DFT results

| Crystal | Space group | Case | Theory | Remark | Result |
|---|---|---|---|---|---|
| BaS$_3$ | No. 18 | S vacancy (VS), site 4c at 0.19 0.21 0.59 | HSE06 | The perfect crystal gains by a distortion that a defect or a carrier set off in another calculation, so it is probably unstable at 0 K, and these numbers are for the undistorted form | transition level above valence band (0/-2) 1.69 eV; transition level below conduction band (0/-2) 0.30 eV |
| CaSrSiO$_4$ | No. 11 | (001) surface plane, Sr-terminated, with O beneath, from the bulk band edges | r2SCAN | - | electron affinity -1.4 eV |
| Al | Fm-3m | (111) surface, ending in Al over Al | r2SCAN | - | outer atoms move out from slab middle (Al) 0.01 Å |
| BiSbTe3 | P2/m | Cr on Bi's site | HSE06 | - | transition level above valence band (0/-1) 0.35 eV; transition level below conduction band (0/-1) 0.29 eV |
| Cu2WTe4 | P-42m | - | r2SCAN+rVV10 | - | formation energy 0.0 eV/atom |
| β-Ga$_2$O$_3$ | - | migration of the Cr interstitial, triply positive, unpaired electrons: 3 | CCSD(T) embedded in RPA+ | In r2SCAN a form with the displaced host atom further from the guest, or the host further rearranged, lies up to 0.3 eV below the lowest compact form; By the program's test, r2SCAN's top is a crossing of two electronic states, and not a smooth saddle; this method missed its lab check | migration barrier (along [0 0 1]) 1.43 eV |
| AgCd2GaTe4 | I-42m | neutral Ga vacancy, Ga-rich | r2SCAN+rVV10 | - | unrelaxed formation energy 3.55 eV |
| InIrZrMg | No. 216 | interstitial H atom (H$_{\mathrm{i}}$), in the growth that favours it most | r2SCAN with HSE06 band edges | - | formation energy with Fermi level in mid gap 1.16 eV |